harmonic transition-state theory on optB88-vdW//rev-vdW-DF2 predicts that the reaction CH2C(CH2)NCH* → CH2C(CH2)N* + CH* on Si-terminated CoSi2(111) (remark: the same calculation in rev-vdW-DF2 missed its lab check on barriers) has a log10 of the forward rate constant in s⁻¹ (200 °C) of 4.1, a log10 of the forward rate constant in s⁻¹ (300 °C) of 5.6, a log10 of the forward rate constant in s⁻¹ (400 °C) of 6.7 and a log10 of the backward rate constant in s⁻¹ (300 °C, per site at unit coverages) of 7.3. PBEsol + transition-state theory with r2SCAN vibrations predicts that a vacant silicon site (Va_Si) in titanium monosilicide (TiSi) [Pnma] (remark: the same calculation in r2SCAN missed its lab check on diffusion in compounds) has a log10 of the defect's own diffusion coefficient in cm²/s at 300 °C (along b) of -8.5. rev-vdW-DF2 gives the reaction SiI2CH2CHCH2(a) → SiICH2CHCH2(a) + I(a) on PtSi(011), Si termination, b < a < c axis convention (remark: not checked against measurements) a reaction energy (each species adsorbed separately) of -0.36 eV. HSE06 on r2SCAN geometries gives an O atom (bonded to 1 In and 2 Ga; 2.83 Å from the defect) at an O vacancy holding two H (charge 0; as two H on metals; the missing O was bonded to 1 In, 2 Ga and 1 Zn; nearest metals Zn at 1.9 Å, Ga at 2.0 Å, In at 2.2 Å, Ga at 3.0 Å and Ga at 3.2 Å) in amorphous phase of In-Ga-Zn-O with 1:2:1 cation stoichiometry (remark: such values missed their lab check; a learned potential made the glass; includes a lasting rearrangement of the glass) a quadrupole coupling C_Q of ¹⁷O of 5.29 MHz. LDA on r2SCAN+rVV10 geometries predicts that a freestanding (210)-oriented antipolar Pbca HfO2 thin film with a thickness of 12 cation layers (indexed on a 10.0 × 5.2 × 5.0 Å cell, bare) (remark: not checked against measurements) has a surface energy (mean of both faces) of 1.9 J/m2, an energy relative to the bulk monoclinic (P21/c) phase of 380.9 meV per cation, an energy of the crystal that it was cut from relative to the bulk monoclinic (P21/c) phase of 28.9 meV per cation and a magnitude of the difference between its faces' vacuum levels of 0.00 eV. r2SCAN+rVV10 gives ZrCp(NMe2)3 adsorbed on bare C54-TiSi2(001) (coverage 0.64 per nm², reacted: split into ZrC9H17N2 (on Si and Ti) and C2H6N (on Ti), 1 Zr-N bond opened) (remark: not checked against measurements; the thin slab distorts; the surface is metastable, as it has a lower form; other products may be lower) a reactive adsorption energy from the gas (negative if exothermic) of -2.72 eV. RPBE on rescaled r2SCAN geometries predicts that a carbon interstitial (C_i) in copper dialuminide (CuAl2) [I4/mcm] (most stable site, C next to 4 Al, C taken from diamond) (remark: not checked against measurements) has a solution energy (without zero-point energy) of 1.13 eV. LAK on r2SCAN geometries gives a Ga atom (bonded to 5 O; 3.98 Å from the defect) at an O vacancy (charge 0; the missing O was bonded to 2 In and 2 Zn; nearest metals Zn at 1.6 Å, In at 1.7 Å, In at 2.4 Å, Zn at 2.4 Å and Zn at 3.7 Å) in amorphous phase of In-Ga-Zn-O with 2:1:3 cation stoichiometry (remark: such values missed their lab check; a learned potential made the glass) a quadrupole coupling C_Q of ⁷¹Ga of -15.5 MHz. rev-vdW-DF2 gives the reaction NH3* + O* → NH2* + OH* on Rh(211) (remark: not checked against measurements) a reaction energy (each species adsorbed separately) of -0.46 eV. ωB97M-V//ωB97X-D3(BJ) predicts that the gas-phase dissociation MoO2(OMe)⁺ → MoO(OMe)⁺ + O (remark: not checked against measurements) has a dissociation energy at 0 K of 5.08 eV. RPBE//rev-vdW-DF2 predicts that CH2CHCHO adsorbed on Ru(0001) (remark: the same calculation in rev-vdW-DF2 missed its lab check) has an adsorption energy (negative if bound) of -1.05 eV and a formation energy (against CH4(g), H2O(g) and H2(g)) of 3.78 eV. DFT (r2SCAN) gives silicon(IV) oxide (SiO2) [P3121] (α-quartz structure, in tension along [10-10], other stresses relaxed) a shortest Si-O distance (among the unstrained crystal's neighbours, at the highest stress) of 1.62 Å and a longest Si-O distance (among the unstrained crystal's neighbours, at the highest stress) of 1.89 Å. CCSD(T)//ωB97X-D3(BJ) gives electron-impact dissociative attachment of BiH2 gas forming BiH and H⁻ (remark: not checked against measurements) a thermochemical threshold energy at 0 K of 1.36 eV. DFT (r2SCAN) gives an O atom (bonded to 2 In and 1 Ga; 3.94 Å from the defect) at interstitial H (charge -1; as a hydroxyl; nearest metals Zn at 2.3 Å, In at 2.6 Å, In at 2.7 Å, In at 2.8 Å and Ga at 2.9 Å) in amorphous InGaZnO4 with a low mass density of 4.75 g cm⁻³ (remark: not checked against measurements; a learned potential made the glass; metals trap two of the electrons, and in HSE06 such forms are almost never as stable as charge +1; includes a lasting rearrangement of the glass; without the cell's charged background, about 0.2 eV higher per unit of positive charge; with the core hole its sign may differ) an initial-state O 1s binding-energy shift (relative to its element's mean in the defect-free film) of -0.12 eV and an initial-state O 1s binding-energy shift (relative to the same atom without the defect) of 0.13 eV. binary-encounter-Bethe (BEB) theory on Hartree-Fock orbitals with an ωB97M-V threshold gives gaseous Mg(OH)(OEt) (name: ethoxo(hydroxo)magnesium) (remark: not checked against measurements) a total electron-impact ionization cross section at 10 eV of 0.107 Å², a total electron-impact ionization cross section at 12 eV of 0.565 Å², a total electron-impact ionization cross section at 15 eV of 1.66 Å², a total electron-impact ionization cross section at 20 eV of 4.08 Å², a total electron-impact ionization cross section at 30 eV of 7.69 Å² and a total electron-impact ionization cross section at 50 eV of 10.8 Å². scalar-relativistic Hartree-Fock predicts that a single gas-phase pair of neutral Cl and Co atoms (lowest electronic state found, relative to the separate atoms) (remark: not checked against measurements) has an interaction energy (1.1 Å apart) of 42.85 eV, an interaction energy (1.2 Å apart) of 28.64 eV, an interaction energy (1.3 Å apart) of 18.75 eV, an interaction energy (1.4 Å apart) of 11.96 eV, an interaction energy (1.5 Å apart) of 7.024 eV and an interaction energy (1.6 Å apart) of 3.444 eV.